| Formula | System | Functional | Remark | Residual outward E$_{trans}$ of escaped AlH$_{4}$ (est., E$_{recoil}$ = 4.123 eV) [eV] |
|---|---|---|---|---|
| aluminum (111) (clean starting surface, added hydrogen coverage 10.9 nm⁻²) | recoil ejection of AlH from the surface, AlH kicked as a whole normal to and out of the surface, 3 Al-Al and 3 Al-H bonds to the surface, Al lying 1.58 Å below the top atom, 0.83 nm² lateral cell, 0 K | r2SCAN molecular dynamics | not checked against measurements; the fragment may still share charge with the slab where its flight was stopped | 0.01 |